DFT results

compound & symmetry & method & result \\
\hline
hexagonal CuInLa & No. 189 & r2SCAN & average atomic basin volume of lanthanum from Bader analysis 23.8 Å3; average atomic basin volume of copper from Bader analysis 20.7 Å3; average atomic basin volume of indium from Bader analysis 26.1 Å3 \\
monoclinic FeSi$_{3}$Zr$_{3}$ & No. 12 & r2SCAN & average atomic basin volume of zirconium from Bader analysis 14.9 Å3; average atomic basin volume of iron from Bader analysis 13.8 Å3; average atomic basin volume of silicon from Bader analysis 19.4 Å3 \\